Simulation summary

At the DFT (PBEsol) level, In2Ga3As5 (#5) shows a lowest zone-center optical phonon frequency (negative if imaginary) of 67.54 cm⁻¹.
At the r2SCAN+D3(BJ)-ATM level, the (110) surface of TiAgAl2 (P4/mmm) (10.2 Å film) shows a density of states N(E) averaged over approximately E_F ± 0.2 eV of 0.601 states/eV per atom.
At the hybrid DFT (HSE06) level, In2NAs(100) surface (#31) (7.8 Å thin film) shows a theoretical direct gap E_g,dir of 1.480 eV.
At the r2SCAN+rVV10 level, Mo (#229) shows a density of states N(E) averaged over approximately E_F ± 0.2 eV of 0.566 states/eV per atom and a ⟨v_F⟩ of 8.368 10⁵ m/s.